Simulation summary

Q: What does PET-MAD-S 1.6 (machine-learned potential) give for monoclinic CuGa5Pd6 (space group P2/m, No. 10) (remark: doubtful: it relaxed to a cell whose proportions differ from the given one's by over 8%)?
A: The bulk modulus B0 is 131 GPa.

Task: estimate the MACE-MPA-0 (machine-learned potential) result for HfTi5Zr2O2 (space group I4/mmm).
Answer: bulk modulus B0 125 GPa

Q: What does PET-OMAD-S (machine-learned potential) give for BaAs2P (space group C2/m)?
A: The bulk modulus B0 is 40 GPa.

Task: estimate the r²SCAN result for orthorhombic LiLuRhSb (space group Imm2, No. 44).
Answer: bulk modulus B0 110 GPa

Task: estimate the PET-OMat-S (machine-learned potential) result for tetragonal Al5Ni4Ti (space group P4/mmm, No. 123).
Answer: bulk modulus B0 145 GPa

Task: estimate the PBEsol result for monoclinic CoGe4NiRu2 (space group Cm, No. 8).
Answer: bulk modulus B0 178 GPa

Task: estimate the PET-OMat-S+D3(BJ) (machine-learned potential) result for Na2ScSbSe3S (space group Pm).
Answer: bulk modulus B0 46 GPa

Q: What does PBEsol give for hexagonal Ba3CaSr3 (space group P6_3/m, No. 176)?
A: The bulk modulus B0 is 11 GPa.

Task: estimate the PET-OMat-S (machine-learned potential) result for monoclinic Cd3SSe2Te3Zn3 (space group Cm, No. 8).
Answer: bulk modulus B0 43 GPa

Task: estimate the MACE-MPA-0 (machine-learned potential) result for Sc5Rh6Ga (space group Immm).
Answer: bulk modulus B0 144 GPa

Task: estimate the MACE-MPA-0 (machine-learned potential) result for Pd3PtSi4 (space group Pm).
Answer: bulk modulus B0 154 GPa

Q: What does MACE-MPA-0 (machine-learned potential) give for monoclinic IrNi2PtSi4 (space group Pm, No. 6)?
A: The bulk modulus B0 is 170 GPa.

Q: What does PET-MAD-S 1.6 (machine-learned potential) give for tetragonal Pt2SrZr (space group P4/mmm, No. 123)?
A: The bulk modulus B0 is 89 GPa.

Q: What does PBEsol give for tetragonal GeRu2SiZr (space group I4mm, No. 107)?
A: The bulk modulus B0 is 192 GPa.

Task: estimate the PBEsol result for Ru2Sn3Pb (space group Fmm2).
Answer: bulk modulus B0 128 GPa

Q: What does PET-OMat-S (machine-learned potential) give for tetragonal Cl4La3NdTe4 (space group I4mm, No. 107)?
A: The bulk modulus B0 is 55 GPa.

Q: What does HSE03 give for tetragonal Al3MoSc4 (space group I4/mmm, No. 139)?
A: The bulk modulus B0 is 93 GPa.

Task: estimate the PET-OMat-S+D3(BJ) (machine-learned potential) result for monoclinic Ga2In6Se7Te (space group Cm, No. 8).
Answer: bulk modulus B0 27 GPa

Task: estimate the PET-OMAD-S+D3(BJ) (machine-learned potential) result for monoclinic Cl2H3Rb5 (space group C2/m, No. 12).
Answer: bulk modulus B0 16 GPa

Q: What does SevenNet-0 (machine-learned potential) give for Mg4Zn4TeSSe6 (space group Cm)?
A: The bulk modulus B0 is 49 GPa.

Task: estimate the PBEsol result for orthorhombic FH2K3 (space group Immm, No. 71).
Answer: bulk modulus B0 19 GPa

Task: estimate the MACE-MPA-0 (machine-learned potential) result for monoclinic Ag2Ba4Pt (space group C2/m, No. 12).
Answer: bulk modulus B0 18 GPa

Q: What does PBEsol give for Sr2CaO3 (space group P-3m1)?
A: The bulk modulus B0 is 100 GPa.

Q: What does PBEsol give for cubic As3NZr4 (space group Pm-3m, No. 221)?
A: The bulk modulus B0 is 144 GPa.